Calculated properties

r²SCAN+rVV10 predicts that tetragonal Ba7Bi2SbO2 [I4/mmm] has a permittivity at 633 nm (ε1) of 9.6 and a permittivity at 633 nm (ε2) of 4.5. DFT (r2SCAN) gives La4CNCl2 [P2/m] a permittivity at 633 nm (ε1) of -0.67 and a permittivity at 633 nm (ε2) of 4.5.